Computed values

formula  symmetry  functional  remark  alloy formation enthalpy from the Cm parent compounds Si₆CSn₅ and Si₆CGe₅ [meV/atom]
Si₆CSn₂Ge₃  Cm  DFT-PBE  doubtful: the cell and its end members may not have kept one structure  48.51